DFT results

When SrRbCl3(001) [Pnma, No. 62] (11.4 Å film) is calculated with PET-MAD-S 1.6 (machine-learned potential), the surface energy σ is 0.30 J m-2. When the Hf<sub>2</sub>TaIr(110) surface [P4/mmm, no. 123] (4.6 Å thick film) is calculated with DFT-PBEsol, the surface energy σ is 1.96 J m-2. When the CaHg<sub>2</sub>(11-20) surface [P6/mmm, no. 191] (4.9 Å thick film) is calculated with DFT-PBEsol, the surface energy σ is 0.75 J m-2. We ran DFT-PBEsol on the (110) surface of MnRu5Al4 [P4/mmm] (6.3 Å film) and found that its surface energy σ is 2.59 J m-2.